Computed values

Rhodium replacing zirconium in m-ZrO2 was studied in DD-RSH-CAM, where its ZPL of the conduction-band-to-defect transition (initial charge state 0) equals 4.05 eV, its relaxation energy for electron capture in charge state 0 equals 0.87 eV, its mean phonon energy Eph for capture of an electron by the 0 charge state equals 78 meV, its HR factor S, lower limit (e⁻ capture, charge state 0) equals 11.1, its classical activation energy for non-radiative electron capture by a centre of charge 0 equals 2.93 eV and its emission peak energy for radiative electron capture in charge state 0 equals 3.19 eV. Within r2SCAN with HSE06 band edges + a polaron self-interaction correction, lanthanum replacing aluminum in monoclinic ordered Sc0.125Al0.875N (space group No. 8) (ordered alloy, Wyckoff position 2a, coordinated by 4 N at an average distance of 1.91 Å) is found to have a ZPL of the conduction-band-to-defect transition (initial charge state +1) of 4.53 eV, a relaxation energy for electron capture in charge state +1 of 0.62 eV, a mean phonon energy Eph for capture of an electron by the +1 charge state of 69 meV, a HR factor S, lower limit (e⁻ capture, charge state +1) of 8.9, a classical activation energy for non-radiative electron capture by a centre of charge +1 of 6.21 eV and a luminescence band width at room temperature for capture of an electron by the defect with charge +1 of 0.52 eV. Within r2SCAN with HSE06 band edges, interstitial Cl in B-Nb2O5 (space group C2/c) (remark: a lower state may be missing) is found to have a ZPL energy for hole capture by the -1 charge state of 2.25 eV, a Franck–Condon shift for hole capture at charge -1 of 1.15 eV, a mean energy of the phonons coupled to hole capture by a centre of charge -1 of 34 meV, a classical barrier height Eb for nonradiative h⁺ capture at q = -1 of 0.26 eV and a free-to-bound emission linewidth at room temperature (hole capture in charge state -1) of 0.61 eV. Palladium replacing germanium in zinc-blende Ge0.5Si0.5 was studied in HSE, where its ZPL energy for hole capture by the -1 charge state equals 0.65 eV. Mg on Si's site in Si2ON2 (space group Cmc21) was studied in DD-RSH-CAM, where its ZPL of the conduction-band-to-defect transition (initial charge state -1) equals 5.12 eV, its relaxation energy for electron capture in charge state -1 equals 1.26 eV, its mean phonon energy Eph for capture of an electron by the -1 charge state equals 99 meV, its HR factor S, lower limit (e⁻ capture, charge state -1) equals 12.8, its classical activation energy for non-radiative electron capture by a centre of charge -1 equals 2.93 eV and its emission peak energy for radiative electron capture in charge state -1 equals 3.85 eV. Within DD-RSH-CAM, bromine replacing nitrogen in hexagonal BN is found to have a ZPL of the conduction-band-to-defect transition (initial charge state +1) of 3.50 eV, a relaxation energy for electron capture in charge state +1 of 1.36 eV, a mean phonon energy Eph for capture of an electron by the +1 charge state of 65 meV, a HR factor S, lower limit (e⁻ capture, charge state +1) of 20.9, a classical activation energy for non-radiative electron capture by a centre of charge +1 of 0.84 eV and an emission peak energy for radiative electron capture in charge state +1 of 2.14 eV. Within HSE, barium replacing hafnium in ferroelectric orthorhombic HfO2 is found to have a ZPL of the conduction-band-to-defect transition (initial charge state -1) of 4.62 eV, a relaxation energy for electron capture in charge state -1 of 1.44 eV, a mean phonon energy Eph for capture of an electron by the -1 charge state of 70 meV, a HR factor S, lower limit (e⁻ capture, charge state -1) of 20.6, a classical activation energy for non-radiative electron capture by a centre of charge -1 of 1.74 eV and an emission peak energy for radiative electron capture in charge state -1 of 3.17 eV. Co on Al's site in zinc-blende AlP (space group F-43m) was studied in HSE (remark: this method missed its lab check on levels), where its ZPL of the conduction-band-to-defect transition (initial charge state 0) equals 1.76 eV, its relaxation energy for electron capture in charge state 0 equals 0.18 eV, its mean phonon energy Eph for capture of an electron by the 0 charge state equals 45 meV, its HR factor S, lower limit (e⁻ capture, charge state 0) equals 4.0, its classical activation energy for non-radiative electron capture by a centre of charge 0 equals 3.46 eV and its emission peak energy for radiative electron capture in charge state 0 equals 1.58 eV. Within HSE, interstitial Co in α-AlF3 (space group R-3c) (remark: a lower state may be missing; this method missed its lab check on levels) is found to have a ZPL energy for hole capture by the +1 charge state of 5.46 eV, a Franck–Condon shift for hole capture at charge +1 of 1.52 eV, a mean energy of the phonons coupled to hole capture by a centre of charge +1 of 68 meV, a lower bound on the electron–phonon coupling strength (Huang–Rhys S) for hole capture at defect charge +1 of 22.5, a classical barrier height Eb for nonradiative h⁺ capture at q = +1 of 2.54 eV and a PL band maximum ħω_max for radiative capture of a VBM hole in charge state +1 of 3.93 eV. Within r2SCAN with HSE06 band edges, silicon replacing nitrogen in monoclinic YAl3N4 (space group No. 8) (ordered alloy, Wyckoff position 2a, coordinated by 4 Al at an average distance of 2.02 Å) (remark: a lower state may be missing; this method missed its lab check on levels) is found to have a ZPL energy for hole capture by the -1 charge state of 2.12 eV, a Franck–Condon shift for hole capture at charge -1 of 0.58 eV, a mean energy of the phonons coupled to hole capture by a centre of charge -1 of 66 meV, a lower bound on the electron–phonon coupling strength (Huang–Rhys S) for hole capture at defect charge -1 of 8.8, a classical barrier height Eb for nonradiative h⁺ capture at q = -1 of 1.02 eV and a free-to-bound emission linewidth at room temperature (hole capture in charge state -1) of 0.50 eV. Interstitial B in rutile TiO2 (space group P42/mnm) was studied in DD-RSH-CAM (remark: a lower state may be missing; this method missed its lab check on levels), where its ZPL energy for hole capture by the +2 charge state equals 3.37 eV, its Franck–Condon shift for hole capture at charge +2 equals 1.19 eV, its mean energy of the phonons coupled to hole capture by a centre of charge +2 equals 83 meV, its lower bound on the electron–phonon coupling strength (Huang–Rhys S) for hole capture at defect charge +2 equals 14.5, its classical barrier height Eb for nonradiative h⁺ capture at q = +2 equals 1.00 eV and its PL band maximum ħω_max for radiative capture of a VBM hole in charge state +2 equals 2.18 eV. Within DD-RSH-CAM, Be on Al's site in MgAl2O4 spinel (space group Fd-3m) (remark: a lower state may be missing; this method missed its lab check on levels) is found to have a ZPL of the conduction-band-to-defect transition (initial charge state 0) of 6.12 eV, a relaxation energy for electron capture in charge state 0 of 1.51 eV, a mean phonon energy Eph for capture of an electron by the 0 charge state of 79 meV, a HR factor S, lower limit (e⁻ capture, charge state 0) of 19.1, a classical activation energy for non-radiative electron capture by a centre of charge 0 of 3.53 eV and an emission peak energy for radiative electron capture in charge state 0 of 4.61 eV. Within DD-RSH-CAM, indium replacing zirconium in zircon-type ZrSiO4 (remark: a lower state may be missing; a charge may not be stable; this method missed its lab check on levels) is found to have a ZPL of the conduction-band-to-defect transition (initial charge state 0) of 6.40 eV, a relaxation energy for electron capture in charge state 0 of 1.55 eV, a mean phonon energy Eph for capture of an electron by the 0 charge state of 73 meV, a HR factor S, lower limit (e⁻ capture, charge state 0) of 21.1, a classical activation energy for non-radiative electron capture by a centre of charge 0 of 3.80 eV and an emission peak energy for radiative electron capture in charge state 0 of 4.85 eV. Bromine replacing nitrogen in beta-Si3N4 (Wyckoff position 2c, coordinated by 3 Si at an average distance of 1.73 Å) was studied in HSE, where its ZPL energy for hole capture by the 0 charge state equals 3.02 eV, its Franck–Condon shift for hole capture at charge 0 equals 1.13 eV, its mean energy of the phonons coupled to hole capture by a centre of charge 0 equals 74 meV, its lower bound on the electron–phonon coupling strength (Huang–Rhys S) for hole capture at defect charge 0 equals 15.2, its classical barrier height Eb for nonradiative h⁺ capture at q = 0 equals 0.79 eV and its PL band maximum ħω_max for radiative capture of a VBM hole in charge state 0 equals 1.89 eV. Within HSE, interstitial tungsten in ZB InP (remark: a lower state may be missing; this method missed its lab check on levels) is found to have a ZPL energy for hole capture by the +1 charge state of 0.88 eV, a Franck–Condon shift for hole capture at charge +1 of 0.50 eV, a mean energy of the phonons coupled to hole capture by a centre of charge +1 of 20 meV, a lower bound on the electron–phonon coupling strength (Huang–Rhys S) for hole capture at defect charge +1 of 25.3 and a classical barrier height Eb for nonradiative h⁺ capture at q = +1 of 0.07 eV. Tin replacing niobium in ferroelectric LiNbO3 (space group No. 161) was studied in r2SCAN with HSE06 band edges + a polaron self-interaction correction (remark: this method missed its lab check on levels), where its ZPL of the conduction-band-to-defect transition (initial charge state 0) equals 3.81 eV, its relaxation energy for electron capture in charge state 0 equals 1.30 eV, its mean phonon energy Eph for capture of an electron by the 0 charge state equals 55 meV, its HR factor S, lower limit (e⁻ capture, charge state 0) equals 23.8, its classical activation energy for non-radiative electron capture by a centre of charge 0 equals 1.22 eV and its luminescence band width at room temperature for capture of an electron by the defect with charge 0 equals 0.71 eV.